{"formula": "niobium manganese telluride NbMn2Te6", "sg": "C2/m, No. 12", "xc": "rVV10", "lowest zone-center optical phonon frequency (negative if imaginary) [1/cm]": -42.51}
{"formula": "HfMo2Se8", "sg": "P-3m1", "xc": "rVV10", "lowest zone-center optical phonon frequency (negative if imaginary) [1/cm]": -33.79}
{"formula": "SrOs2O6", "sg": "P63/mcm", "xc": "N12", "lowest zone-center optical phonon frequency (negative if imaginary) [1/cm]": 42.48}
{"formula": "AsCu3Te4", "sg": "I-42m, No. 121", "xc": "PET-OMat-S (machine-learned potential)", "lowest zone-center optical phonon frequency (negative if imaginary) [1/cm]": 51.39}
{"formula": "MoNb5Co4Ni2", "sg": "Imm2", "xc": "PET-OMat-S (machine-learned potential)", "lowest zone-center optical phonon frequency (negative if imaginary) [1/cm]": -91.09}
{"formula": "cesium magnesium iridium chloride CsMgIrCl6", "sg": "P312, No. 149", "xc": "r²SCAN", "lowest zone-center optical phonon frequency (negative if imaginary) [1/cm]": 42.30, "photon energy at which the absorption coefficient reaches 10 μm⁻¹ [eV]": 4.390, "589 nm reflectivity [%]": 9.360, "index of refraction at 589 nm": 1.882, "absorption index k at 589 nm": 0.000, "index of refraction at 193 nm": 1.754}
{"formula": "Cl2H8HgN4", "sg": "C2/m, No. 12", "xc": "PET-OMat-S+D3(BJ) (machine-learned potential)", "lowest zone-center optical phonon frequency (negative if imaginary) [1/cm]": 28.15}
{"formula": "RbKZnTe", "sg": "F-43m", "xc": "GGA-PBEsol", "lowest zone-center optical phonon frequency (negative if imaginary) [1/cm]": 47.90, "mean high-frequency relative permittivity": 7.103, "n_avg (long-wavelength limit, mean over directions)": 2.665, "optical anisotropy Δn (n_e − n_o)": 0.000}
{"formula": "AlCdPTe", "sg": "R3m, No. 160", "xc": "GGA-PBEsol", "lowest zone-center optical phonon frequency (negative if imaginary) [1/cm]": 49.21}
{"formula": "BaCd2N4SrZn2", "sg": "Amm2, No. 38", "xc": "PET-MAD-S 1.6 (machine-learned potential)", "lowest zone-center optical phonon frequency (negative if imaginary) [1/cm]": 43.06}
{"formula": "La4RuAg3", "sg": "Pmm2", "xc": "r²SCAN", "lowest zone-center optical phonon frequency (negative if imaginary) [1/cm]": 28.41}
{"formula": "zinc zirconium oxide ZnZrO3", "sg": "I4/mcm, No. 140", "xc": "rigid-ion Morse (force field)", "lowest zone-center optical phonon frequency (negative if imaginary) [1/cm]": -263.2}